With r2SCAN+rVV10, we obtain for the reaction O-H* + SbI3 → O-SbI2* + HI (first ligand exchange) on α-cristobalite SiO₂(101) with 4.9 single Si-OH groups per nm² (1.63 nm² cell) (remark: not checked against measurements) an adsorption energy before reaction, E(adsorbed) − E(separated) of -0.77 eV, a ΔE_rxn from the separated reactants to the separated products of 0.45 eV, an energy change from the separated reactants to the separated products, at the energetically preferred site found of 0.23 eV, an energy of the adsorbed products relative to the separated reactants, before desorption of 0.03 eV and a desorption energy E_des (gaseous product) of 0.43 eV.